{"formula": "ScNi2Pt2Au", "sg": "Imm2, #44", "case": "+2.4% biaxial strain in the (001) plane", "xc": "DFT (r2SCAN)", "longest distance from Sc to its first shell of neighbours [Å]": 3.152, "strain normal to the (001) plane [%]": -2.398}
{"formula": "Sc6S2Se2Te5", "sg": "C2/m", "case": "at 1.5 GPa", "xc": "HSE06+D3", "remark": "doubtful: the result may have an error that comes from the set-up or the analysis", "longest distance from Sc to its first shell of neighbours [Å]": 2.952}
{"formula": "Sc3AsSeS", "sg": "Imm2", "xc": "DFT (r2SCAN)", "longest distance from Sc to its first shell of neighbours [Å]": 2.792}
{"formula": "Sc3Fe2RuSi3", "sg": "Amm2, #38", "case": "-3.6% biaxial strain in the (001) plane", "xc": "DFT-PBEsol", "longest distance from Sc to its first shell of neighbours [Å]": 2.991, "strain normal to the (001) plane [%]": 3.038}
{"formula": "Sc6CoNi", "sg": "Pmmm, #47", "case": "+1.2% uniaxial strain along [010]", "xc": "DFT-PBEsol", "longest distance from Sc to its first shell of neighbours [Å]": 3.298, "mean transverse strain [%]": -0.439}
{"formula": "ScTe2", "sg": "Immm, #71", "case": "+0.5% uniaxial strain along [010]", "xc": "DFT (r2SCAN)", "longest distance from Sc to its first shell of neighbours [Å]": 3.198, "mean transverse strain [%]": -0.106}
{"formula": "Sc2IrAgAl4", "sg": "Amm2, #38", "case": "-1% biaxial strain in the (010) plane", "xc": "DFT (r2SCAN)", "longest distance from Sc to its first shell of neighbours [Å]": 3.275, "strain normal to the (010) plane [%]": 0.804}
{"formula": "LaYScGaC", "sg": "Pmmm", "xc": "DFT (r2SCAN)", "longest distance from Sc to its first shell of neighbours [Å]": 2.270}
{"formula": "ScSe3", "sg": "Cmcm, #63", "case": "-2.4% uniaxial strain along [010]", "xc": "r2SCAN+D3(BJ)", "longest distance from Sc to its first shell of neighbours [Å]": 2.934, "mean transverse strain [%]": 0.172}
{"formula": "Sc3S", "sg": "Cmcm, #63", "xc": "DFT (r2SCAN)", "longest distance from Sc to its first shell of neighbours [Å]": 2.798}
{"formula": "ScZr2In3", "sg": "Cmmm, #65", "case": "-1.2% biaxial strain in the (010) plane", "xc": "DFT (r2SCAN)", "longest distance from Sc to its first shell of neighbours [Å]": 3.164, "strain normal to the (010) plane [%]": 1.081}
{"formula": "Sc3GaAl2N6", "sg": "Cm, #8", "case": "-0.8% uniaxial strain along [001]", "xc": "DFT (r2SCAN)", "longest distance from Sc to its first shell of neighbours [Å]": 2.461, "mean transverse strain [%]": 0.188}
{"formula": "BaSc2Te4O12", "sg": "P-1, #2", "case": "-3.6% uniaxial strain along [100]", "xc": "DFT (r2SCAN)", "longest distance from Sc to its first shell of neighbours [Å]": 2.197, "mean transverse strain [%]": 1.904}
{"formula": "ScGa3Al3N7", "sg": "Cm, #8", "case": "-3% uniaxial strain along [010]", "xc": "DFT (r2SCAN)", "longest distance from Sc to its first shell of neighbours [Å]": 2.101, "mean transverse strain [%]": 0.723}
{"formula": "Sc2FeRu3C2P2", "sg": "Cm", "case": "-0.8% biaxial strain in the (100) plane", "xc": "DFT (r2SCAN)", "longest distance from Sc to its first shell of neighbours [Å]": 2.519, "strain normal to the (100) plane [%]": 0.844}
{"formula": "Y2Ga4ScAlN8", "sg": "Amm2, #38", "case": "-1% uniaxial strain along [001]", "xc": "hybrid DFT (HSE06)", "longest distance from Sc to its first shell of neighbours [Å]": 2.101}